compound	symmetry	case	functional	remark	calculated Eg [eV]	measured
IrGaRe6	No. 129	SL with (m, n) = (2, 2)	PBEsol	-	0.00	-
W2S3Se	P3m1	-	GW (G0W0@PBE)	doubtful	1.28	-
Si	-	2D sheet, bilayer, 0° twist, Si atop Si	PBEsol	-	0.00	-
InGaSSe	-	sheet, two layers, parallel, Se over In	HSE06+D3(BJ)	-	2.13	-
MoSTe	-	2D sheet	HSE06	-	1.69	-
ZrS2	P-3m1	-	GW (G0W0@PBE)	doubtful: the step to a band edge, which was taken from another method's bands, may not hold here	1.51	band gap = 1.68 eV (n-type)
SnSeTe	-	2D sheet	LDA (VWN)	-	0.00	-
PbCl2	No. 136	-	HSE06	-	3.92	PbCl2 (orthorhombic, Pnma): band gap = 4.86 eV (5 K, from n=1 and n=2 excitons, assumed hydrogenic, exciton series)